{"compound": "Ba6 N6 O1 Os2", "space_group": "R-3", "method": "DFT-r2SCAN", "remark": "the magnetic order is undecided", "maximum local moment m_max [μ_B]": 0.37, "net magnetization [T]": 0.07, "absolute DOS spin polarization at EF [%]": 100, "energetic preference for ferromagnetism over the lowest-lying alternative ordering [meV per magnetic atom]": 0.0}
{"compound": "Cu6Al19S32", "space_group": "P-42m", "method": "DFT-r2SCAN", "bulk modulus B0 [GPa]": 57}